Computed values

DD-RSH-CAM run on InAl7N8 (Cm), B on N's site, an ordered alloy, on the 2a site with 4 Al neighbours at a mean 1.94 Å finished: nearest-neighbour B–N distance, charge state +6 = 1.46 angstrom, Δr(B) from the lattice site, q = +6 = 2.29 angstrom